Simulation summary

When NbVNi4 (space group Pmmn) is calculated with vdW-DF-cx, the N(E) within ~0.4 eV of EF is 0.837 states/eV per atom.
When YbFe2Ge2 (space group I4/mmm) (↑↓↑↓ spin stacking of (001) planes) is calculated with DFT-r2SCAN (remark: doubtful), the N(E) within ~0.4 eV of EF is 2.398 states/eV per atom.